{"formula": "Rh₂Y₃Sb₃", "sg": "R3̄m", "xc": "r2SCAN", "density [g/cm³]": 7.34, "energy above competing phases [meV/atom]": 38, "cohesive energy [eV/atom]": 5.01, "states at Fermi level [per eV per atom]": 0.40}
{"formula": "Be3Zn3P4", "sg": "P-43m", "xc": "r2SCAN", "density [g/cm³]": 3.75, "energy above competing phases [meV/atom]": 234, "cohesive energy [eV/atom]": 3.01}
{"formula": "MnTiIrO6", "sg": "P312", "xc": "r2SCAN+U", "density [g/cm³]": 6.87, "energy above competing phases [meV/atom]": 119, "states at Fermi level [per eV per atom]": 0.16}
{"formula": "KSc₃In₃NO₂F₂₀", "sg": "P1̄", "xc": "r2SCAN", "density [g/cm³]": 3.40, "cohesive energy [eV/atom]": 4.70}
{"formula": "Bi2Sn2O5", "sg": "P-4m2", "xc": "r2SCAN+rVV10", "density [g/cm³]": 7.90, "energy above competing phases [meV/atom]": 296, "cohesive energy [eV/atom]": 4.19, "states at Fermi level [per eV per atom]": 0.03}
{"formula": "Fe₂MnV₃", "sg": "P3̄m1", "xc": "r2SCAN", "density [g/cm³]": 6.73, "energy above competing phases [meV/atom]": 27, "cohesive energy [eV/atom]": 4.55, "states at Fermi level [per eV per atom]": 0.45}
{"formula": "FeMnSi₅", "sg": "Cmcm", "xc": "r2SCAN", "density [g/cm³]": 4.57, "energy above competing phases [meV/atom]": 80, "cohesive energy [eV/atom]": 4.61, "states at Fermi level [per eV per atom]": 0.28}
{"formula": "β-WB", "sg": "Cmcm", "xc": "r2SCAN", "density [g/cm³]": 15.62, "cohesive energy [eV/atom]": 7.44, "states at Fermi level [per eV per atom]": 0.381, "experiment": "density 16 g/cm³ (β); WB (tetragonal, I41/amd): cohesive energy 7.73 eV per atom (atomization energy from thermochemical data at 298 K)"}